When NiYSi (space group Pnma, orthorhombic) (geometry optimized at the r²SCAN level, axis convention b < a < c) is calculated with r2SCAN with spin–orbit coupling + Boltzmann transport with a constant relaxation time (remark: the same calculation in r2SCAN missed its lab check on Hall coefficients for a constant mean free path; so anisotropic that a polycrystal's value can lie far from the mean), the weak-field ordinary Hall coefficient at 295 K with the magnetic field along the a axis is 5.58 ×10⁻¹⁰ m³/C, the ordinary R_H at 295 K (H ∥ b, low-field limit, negative if electron-like) is -0.934 ×10⁻¹⁰ m³/C, the weak-field ordinary Hall constant at 295 K for a c-axis field (positive if hole-like) is 3.19 ×10⁻¹⁰ m³/C and the direction-averaged ordinary low-field Hall coefficient R_H at 295 K (negative for electrons) is 2.61 ×10⁻¹⁰ m³/C.

When the P6₃mc phase of ZnO with 1.39% of its oxygen atoms replaced by fluorine (5.9×10²⁰ cm⁻³) (regularly spaced neutral dopants, constrained to the pristine r2SCAN cell, no SO coupling) is calculated with TASK on r2SCAN geometries (remark: not checked against measurements), the doping-induced valence band edge shift (aligned at the host cores) is -0.015 eV, the remaining spectral weight at the top of the valence band is 97 %, the projection of the VBM state onto F is 0.0 %, the CBM energy of the doped crystal relative to the pristine CBM, after alignment at the host cores is -0.059 eV, the band-unfolding weight of the CBM state is 99 % and the F contribution to the conduction band minimum is 0.3 %.

We ran LAK on r2SCAN geometries on an In atom (bonded to 6 O; 3.53 Å from the defect) at an O vacancy holding two H (charge +2; as one H on metal and a hydroxyl; the missing O was bonded to 4 In; nearest metals In at 2.1 Å, In at 2.2 Å, In at 2.3 Å, In at 2.6 Å and In at 3.6 Å) in amorphous oxide of In and Ga in the atomic ratio 2:1 (remark: such values missed their lab check, which had only other elements; a learned potential made the glass) and found that its nuclear quadrupole interaction constant C_Q(¹¹⁵In) is -129 MHz.

We ran harmonic transition-state theory on rev-vdW-DF2 on *HCN → *CH + *N on t-MoSi₂(112) (tetragonal phase, Si-terminated) (remark: this method missed its lab check on barriers; the surface itself rearranges) and found that its log10 of the rate constant of the forward reaction in s⁻¹ at 200 °C is 2.5, its log10 of the rate constant of the forward reaction in s⁻¹ at 300 °C is 4.4, its log10 of the rate constant of the forward reaction in s⁻¹ at 400 °C is 5.7, its lg(k_rev/s⁻¹) at 300 °C, site-normalised, unit coverages is -3.5 and its log10 of the reaction probability per gas-surface collision at 300 °C is 0.0.

When the initial uptake of bis(cyclopentadienyl)dihydridomolybdenum after the inhibitor acetylacetone (enol) (100 Pa; a layer with a one-molecule gap in each cell wherever it stays) on bare TiN(100) versus amorphous SiO2 with 4.1 OH per nm² (precursor at 10 Pa) is calculated with transition-state theory on rev-vdW-DF2//r2SCAN+rVV10 (no better than guessing on published processes) (remark: this method missed its lab check on sticking probabilities; first steps on ideal surfaces, not a film's selectivity; one patch of a glass that a learned potential made; the limits are for a further step that takes 1 s or no time; the slab has a lower form; this approach missed its lab check on selectivity; uptake on SiO2 may be too high; uptake on TiN(100) may be too low), the log₁₀ of uptake rate on TiN(100) over SiO₂ (lower limit, 150 °C) is -42.0, the log₁₀ of uptake rate on TiN(100) over SiO₂ (lower limit, 250 °C) is -34.1, the log₁₀ of uptake rate on TiN(100) over SiO₂ (lower limit, 350 °C) is -26.6, the upper bound on log10(r_TiN(100)/r_SiO₂) at 150 °C is -31.0, the upper bound on log10(r_TiN(100)/r_SiO₂) at 250 °C is -25.2 and the upper bound on log10(r_TiN(100)/r_SiO₂) at 350 °C is -21.2.

When bis(ethylcyclopentadienyl)ruthenium adsorbed on a full inhibitor layer of trimethoxy(phenyl)silane (bound by SiPh(OMe)3 + H* → SiC8H11O2* + CH4O; 2.1 per nm²), less one molecule per cell, on a-SiO₂ with a surface OH coverage of 4.1 per nm² (supercell area of 1.45 nm²) is calculated with transition-state theory on rev-vdW-DF2//r2SCAN+rVV10 (remark: not checked against measurements; one patch of a glass that a learned potential made; the reference layer relaxed to a lower form; the slab has a lower form; with estimated vibrations), the activation energy for molecular desorption from the Arrhenius equation at 250 °C is 0.75 eV, the log10 of the first-order rate constant for molecular desorption in s⁻¹ at 150 °C is 9.3, the log10 of the first-order rate constant for molecular desorption in s⁻¹ at 250 °C is 11.0 and the log10 of the first-order rate constant for molecular desorption in s⁻¹ at 350 °C is 12.1.

We ran r2SCAN+rVV10 on a freestanding (110)-oriented tetragonal Hf₀.₅Zr₀.₅O₂ (P42/nmc) thin film with a thickness of 4 cation layers (indexed on a 3.6 × 3.6 × 5.2 Å cell, Hf and Zr in alternate planes, in-plane lattice relaxed, with areas as cut, bare, held to its symmetry) (remark: not checked against measurements; keeps its phase only while its symmetry is held) and found that its average bond length d_avg of surface O coordinated to 2 metal atoms is 2.03 Å, its average Bader charge on surface O atoms bonded to 2 cations is -1.27 e, its average bond length d_avg of surface O coordinated to 3 metal atoms is 2.11 Å and its average Bader charge on surface O atoms bonded to 3 cations is -1.33 e.

We ran RPBE ΔSCF on r2SCAN+rVV10 geometries on a surface Ta atom (bonded to 5 N, and to N of the adsorbate; 0.5 Å below the adsorbate-free surface's top heavy atom) beside intact adsorbed pyridine on distorted, bare (100) slab of cubic TaN (adsorbate coverage of 0.65 per nm²) (remark: its lab check passed, but had no case like this; the thin slab distorts; the surface is metastable, as it has a lower form; the slab is probably too thin, so it may be 0.4 eV off; its calibration, in a metal, may not carry over) and found that its E_B(Ta 4f7/2) (E_F = 0, calibrated to one experimental line) is 23.86 eV.

We ran HSE06 on r2SCAN geometries on a Zn atom (bonded to 5 O; 3.36 Å from the defect) at interstitial H (charge -1; as a hydroxyl; nearest metals Zn at 2.5 Å, In at 2.7 Å, In at 2.7 Å, Zn at 3.1 Å and In at 3.3 Å) in low-density a-InGaZnO₄ (ρ = 5.24 g/cm³) (remark: such values missed their lab check; a learned potential made the glass; it may ionize in a larger cell; metals trap two of the electrons, and in HSE06 such forms are almost never as stable as charge +1; includes a lasting rearrangement of the glass) and found that its ⁶⁷Zn quadrupolar coupling constant C_Q is -15.8 MHz.

We ran r2SCAN on a-SiOₓ with x = 1.5 and one extra In atom (in the +1 charge state, mean over the most stable site of each cell) (remark: the glass is a bond-switching model) and found that its net spin moment is 0 μ_B.

When Co solute atom at the [001] symmetric tilt Σ5 (210) grain boundary in face-centred cubic Ir (0.83 nm² per solute atom) is calculated with RPBE (remark: the same calculation in r2SCAN missed its lab check), the min E_seg vs. substitutional solute in bulk Ir (E_seg < 0: segregation favored) is -0.16 eV.

We ran HSE06 on r2SCAN geometries on a Zn atom (bonded to 4 O; 3.09 Å from the defect) at interstitial H (charge +1; as a hydroxyl; nearest metals Ga at 2.3 Å, Zn at 2.6 Å, Ga at 2.7 Å, Zn at 2.9 Å and Zn at 3.1 Å) in amorphous Ga-Zn oxide (Ga:Zn = 1:5) (remark: such values missed their lab check; a learned potential made the glass) and found that its ⁶⁷Zn quadrupolar coupling constant C_Q is -23.5 MHz.

We ran r2SCAN on a-In-Ga-Zn-O (In:Ga:Zn = 5:1:3) containing an H_i defect (number of atoms: 168, sample index: 1) (remark: a learned potential made the glass; not checked against measurements) and found that its average energy across every O site relative to the most stable form found, +1 charge state is 0.82 eV and its standard deviation of the energy over all O sites, charge +1 is 0.37 eV.

When a C atom (in C3H9Si; bonded to 3 H and Si; one of 3 alike) of the adsorbed product of the step Si-H* + SiMe3(NMe2) → Si-SiMe3* + HNMe2 on 4H-SiC(0001) surface with each topmost Si atom capped by one H atom (adsorbate coverage of 1.02 per nm²) is calculated with r2SCAN on r2SCAN+rVV10 geometries (remark: the product may have lower forms), the initial-state Bader charge of C (no core hole) is -0.72 e, the q_Bader(C) with the core hole (hole charge included) is -1.40 e and the number of electrons gained by the adsorbate on core-hole formation from Bader analysis, which overestimates the charge transfer is 0.36.

When the gas-phase dissociative electron attachment e⁻ + ZrCpMe → ZrCp + CH3⁻ is calculated with B2GP-PLYP-D3(BJ)//ωB97X-D3(BJ) (remark: not checked against measurements; a ground state's spin is unsure), the thermochemical reaction threshold ΔE(0 K) is 3.20 eV.

When the reaction CCHCHC(C)CHC* → CCHCHCCHC* + C* on Ru(0001) is calculated with RPBE//rev-vdW-DF2 (remark: not checked against measurements), the reaction energy at infinite separation of the adsorbed species is -0.19 eV.